Crystal & Symmetry & Case & Theory & Remark & Result & measured \\
\hline
Zn$_2$CdSe$_3$ & Imm2, No. 44 & at a pressure of 2 GPa & HISS & - & calculated band gap 2.5 eV & - \\
CuC2N3 & Cmcm & -1% biaxial strain in the (001) plane & rVV10 & - & volume 13 Å³ per atom & - \\
Mg$_2$RbCsCl$_6$ & Fm$\bar{3}$m, No. 225 & - & DFT (PBEsol) & - & bulk modulus 35 GPa & - \\
Sn$_2$CuAu$_2$Co & Immm, No. 71 & uniaxial strain ε = -0.75% along [100] & PET-OMat-S (machine-learned potential) & not the ground state & lowest optical phonon at the zone centre (negative if imaginary) 50.92 cm⁻¹ & - \\
LaYS2 & R-3m & - & HISS & - & density of states within about 0.2 eV of the Fermi level 0.361 states/eV per atom; mean Fermi velocity 7.403 10⁵ m/s & - \\
Zn$_4$SeTe$_3$ & Cmmm, No. 65 & - & DFT (PBEsol) & - & formation energy -0.2 eV per atom & - \\
Fe$_2$Mn$_4$Si$_5$Ge & Imm2, No. 44 & - & SevenNet-0 (machine-learned potential) & - & shear modulus (Hill average) 48.56 GPa; Young's modulus (Hill average) 134.1 GPa; highest zone-centre vibration of the computed cell 438.2 cm⁻¹; energy of mixing from Mn2FeGe3 and Mn2FeSi3 in the Cmmm structure -9.449 meV/atom; Poisson's ratio (Hill average) 0.380; longitudinal speed of sound in a polycrystal 6.808 km/s & - \\
SnZr$_3$ & Pm$\bar{3}$m, No. 221 & - & SCAN+rVV10 & - & density of states within about 0.2 eV of the Fermi level 1.101 states/eV per atom; mean Fermi velocity 3.174 10⁵ m/s & - \\
YHOSe & P2$_1$/m, No. 11 & under biaxial strain of -4.5% in the (001) plane & HSE06 hybrid DFT & - & calculated smallest direct gap 3.349 eV; energy relative to the unstrained cell 30.18 meV/atom; mean in-plane stress, positive in tension -6.577 GPa & - \\
Al$_2$GaYN$_4$ & Pmm2, No. 25 & fixed ScGaAl$_2$N$_4$ cell & DFT (PBEsol) & - & calculated band gap 1.7 eV & - \\
Pt4GaSn & P4/mmm & - & HSE06 hybrid DFT & - & lowest optical phonon at the zone centre (negative if imaginary) 81.04 cm⁻¹ & - \\
zinc blende beryllium selenide & - & at a pressure of 5 GPa & r2SCAN meta-GGA & - & lattice constant a 5.066 Å; density 4.495 g/cm³; mean distance to the nearest neighbour 2.194 Å; shortest distance from Be to its first shell of neighbours 2.194 Å; longest distance from Be to its first shell of neighbours 2.194 Å; change in volume -5.473 % & BeSe (sphalerite, F-43m) at ambient pressure: a = 5.139 Å (298 K), density 4.315 g/cm³ \\
CdHgZn2S4 & R3m & -4.5% uniaxial strain along [11-20], other dimensions held & HSE06 hybrid DFT & - & lowest optical phonon at the zone centre (negative if imaginary) 26.31 cm⁻¹ & - \\
AlIn$_3$O$_6$ & P$\bar{6}$m2, No. 187 & uniaxial strain ε = +0.8% along [11$\bar{2}$0] & evGW0@r2SCAN & - & calculated smallest direct gap 3.303 eV & - \\
Mn$_2$SrSb$_2$ & I4/mmm, No. 139 & at a pressure of 0.5 GPa & r2SCAN meta-GGA & - & volume 26 Å³ per atom & - \\
TlRbCs$_3$Br$_5$ & P1, No. 1 & - & MACE-MPA-0 (machine-learned potential) & - & formation energy -1.7 eV per atom & - \\